Simulation summary

[PET-OMat-S (machine-learned potential)] Hf2CoRu3Si4 (C222): lowest zone-center optical phonon frequency (negative if imaginary) = 55.71 cm⁻¹
[DFT-r2SCAN] orthorhombic ordered In0.25Ga0.75As (#38), (001) in-plane biaxial strain of +4.5%: lowest zone-center optical phonon frequency (negative if imaginary) = 57.14 cm⁻¹
[PBE+D3(BJ)] monoclinic HfSeTe (#10), +1.2% [100] uniaxial strain: lowest zone-center optical phonon frequency (negative if imaginary) = -43.40 cm⁻¹
[MACE-MPA-0 (machine-learned potential)] CoFe2Pt4Ni5 (Pmm2): lowest zone-center optical phonon frequency (negative if imaginary) = 73.73 cm⁻¹
[Tersoff (force field)] trigonal ordered Ge0.25Si0.75 (#156), +1.6% [0001] uniaxial strain: lowest zone-center optical phonon frequency (negative if imaginary) = 147.4 cm⁻¹
[EAM (force field)] L10 NiFe (#123), -1% [110] uniaxial strain: lowest zone-center optical phonon frequency (negative if imaginary) = 358.6 cm⁻¹
[MACE-MPA-0 (machine-learned potential)] orthorhombic calcium lead tin oxide (CaPbSn2O6) (#38): lowest zone-center optical phonon frequency (negative if imaginary) = -61.01 cm⁻¹
[PET-OMat-S (machine-learned potential)] orthorhombic sodium nickel vanadium oxide (NaNiVO4) (#63): lowest zone-center optical phonon frequency (negative if imaginary) = 80.99 cm⁻¹
[DFT-r2SCAN] CuAl5 (P-3m1), -1.5% uniaxial strain along [0001]: lowest zone-center optical phonon frequency (negative if imaginary) = 29.09 cm⁻¹
[PET-OMat-S (machine-learned potential)] orthorhombic hafnium niobium tungsten silicide (HfNbW2Si4) (#25): lowest zone-center optical phonon frequency (negative if imaginary) = 44.47 cm⁻¹
[SevenNet-0 (machine-learned potential)] tetragonal scandium lead tin oxide (Sc2PbSnO6) (#123): lowest zone-center optical phonon frequency (negative if imaginary) = -225.6 cm⁻¹
[DFT-PBE] GaSbSTe2, freestanding sheet: lowest zone-center optical phonon frequency (negative if imaginary) = -37.04 cm⁻¹
[EAM (force field)] hcp Au (P63/mmc), +0.8% biaxial strain in the (11-20) plane: lowest zone-center optical phonon frequency (negative if imaginary) = 44.94 cm⁻¹
[MACE-MPA-0 (machine-learned potential)] Nb2CSb MAX phase (P63/mmc): lowest zone-center optical phonon frequency (negative if imaginary) = 68.97 cm⁻¹
[CHGNet 0.3.0 (machine-learned potential)] tetragonal potassium ruthenium tin oxide (KRuSn2O6) (#123): lowest zone-center optical phonon frequency (negative if imaginary) = -293.6 cm⁻¹
[SevenNet-l3i5 (machine-learned potential)] rhombohedral Co3IrGeSi3 (#146), 7.5 GPa: lowest zone-center optical phonon frequency (negative if imaginary) = 111.5 cm⁻¹
[MEAM (force field)] aluminum nitride (AlN), +1.6% [0001] uniaxial strain: lowest zone-center optical phonon frequency (negative if imaginary) = 182.3 cm⁻¹
[DFT-PBEsol] trigonal bismuth indium gallium oxide (BiInGa2O6) (#164): lowest zone-center optical phonon frequency (negative if imaginary) = 58.78 cm⁻¹
[PET-OMAD-S+D3(BJ) (machine-learned potential)] tetragonal Ti2SiN4 (#122): lowest zone-center optical phonon frequency (negative if imaginary) = 113.6 cm⁻¹
[DFT-PBEsol] tetragonal thallium sodium lead iodide (TlNaPb2I6) (#123): lowest zone-center optical phonon frequency (negative if imaginary) = -77.03 cm⁻¹
[PET-OMat-S (machine-learned potential)] cubic ordered InAs0.75P0.25 (#215), (001) in-plane biaxial strain of +2.4%: lowest zone-center optical phonon frequency (negative if imaginary) = 55.39 cm⁻¹
[DFT-PBE] orthorhombic ordered Sn0.5Si0.5O2 (#65): lowest zone-center optical phonon frequency (negative if imaginary) = 142.1 cm⁻¹, one-third of the trace of the high-frequency dielectric tensor = 4.198
[DFT-PBEsol] ZrTi2N3 (I4/mmm), -1% biaxial strain in the (001) plane: lowest zone-center optical phonon frequency (negative if imaginary) = 184.5 cm⁻¹
[SevenNet-0+D3(BJ) (machine-learned potential)] trigonal Sn3HfS7Se (#156): lowest zone-center optical phonon frequency (negative if imaginary) = 16.53 cm⁻¹